Compound & System & Theory & Remark & ¹¹⁵In nuclear quadrupole coupling constant (C_Q) [MHz] & EFG asymmetry parameter η \\
\hline
reduced-density amorphous InGaZnO$_{4}$ (ρ = 4.75 g cm⁻³) & In atom (bonded to 5 O; 3.74 Å from the defect) at interstitial H (charge -1; as H on metal; nearest metals Ga at 1.6 Å, Zn at 2.1 Å, Ga at 3.2 Å, Zn at 3.4 Å and In at 3.7 Å) & r2SCAN meta-GGA & such values missed their lab check, which had only other elements; a learned potential made the glass; usually not the lowest form at this charge; the sign means little, as η is near 1 & 321 & 0.95 \\